crystal	symmetry	system	functional	remark	harmonic average of the effective mass of holes over crystal directions [m_0]
ordered Zr0.5Ti0.5O2	P-4m2, no. 115	-	DFT-LDA	doubtful	1.477
ordered Cd0.5Zn0.5Se	P3m1, no. 156	at a pressure of 6 GPa	PBE+D3+SOC	-	0.256